LiBaGaP2 (I-4m2), +1% uniaxial strain along [001]; GLLB-SC; hole effective mass m$_h$* harmonically averaged over directions 0.351 m₀
trigonal Ge$_2$In$_2$O$_5$ (P$\bar{3}$m1); DFT (PBE) (remark: doubtful: the gap is so narrow that the bands may be inverted); hole effective mass m$_h$* harmonically averaged over directions 1.187 m₀
orthorhombic PbSrZr$_2$O$_6$ (Amm2); DFT (PBEsol) (remark: doubtful); hole effective mass m$_h$* harmonically averaged over directions 1.808 m₀
monoclinic ordered Sn$_{0.1}$Si$_{0.4}$Ge$_{0.5}$ (Cm); PBE+rVV10L (remark: doubtful: the gap is so narrow that the bands may be inverted); hole effective mass m$_h$* harmonically averaged over directions 0.117 m₀
HgZnS2 (P63mc), +2.25% uniaxial strain along [1-100], other dimensions held; r2SCAN meta-GGA; hole effective mass m$_h$* harmonically averaged over directions 0.269 m₀; energy difference ΔE with respect to the unstrained lattice 3.076 meV/atom; stress along the uniaxial loading direction (positive for tension) 1.975 GPa
monoclinic MgCdZnO$_3$ (P2$_1$), +1.5% (001) biaxial strain; r2SCAN meta-GGA; hole effective mass m$_h$* harmonically averaged over directions 0.808 m₀; energy difference ΔE with respect to the unstrained lattice 1.813 meV/atom; average of the two in-plane principal stresses (tension taken as positive) 1.413 GPa
defect chalcopyrite HgGa$_2$Se$_4$, +2% (001) biaxial strain; DFT (PBEsol); hole effective mass m$_h$* harmonically averaged over directions 0.221 m₀; energy difference ΔE with respect to the unstrained lattice 2.245 meV/atom; average of the two in-plane principal stresses (tension taken as positive) 0.762 GPa
2H-WSSe (P63mc), +1% biaxial strain in the (0001) plane; PBE+D3(BJ); hole effective mass m$_h$* harmonically averaged over directions 0.672 m₀; energy difference ΔE with respect to the unstrained lattice 3.025 meV/atom; average of the two in-plane principal stresses (tension taken as positive) 2.568 GPa
monoclinic Sc$_2$AlGaSiO$_8$ (Cm), +2% (010) biaxial strain; DFT (PBEsol); hole effective mass m$_h$* harmonically averaged over directions 2.104 m₀; energy difference ΔE with respect to the unstrained lattice 8.406 meV/atom; average of the two in-plane principal stresses (tension taken as positive) 6.270 GPa
rhombohedral RbBe$_2$BO$_3$F$_2$ (R32), -2% [0001] uniaxial strain; DFT-LDA; hole effective mass m$_h$* harmonically averaged over directions 2.551 m₀
orthorhombic CaZn$_3$S$_4$ (Amm2); mBJ (remark: doubtful); hole effective mass m$_h$* harmonically averaged over directions 0.814 m₀
orthorhombic MnSiN$_2$ (Pna2$_1$), -1% (010) biaxial strain; DFT (PBEsol); hole effective mass m$_h$* harmonically averaged over directions 1.168 m₀; maximum spin magnetic moment on a single atom 3.889 μ_B; energy difference ΔE with respect to the unstrained lattice 2.355 meV/atom; average of the two in-plane principal stresses (tension taken as positive) -3.491 GPa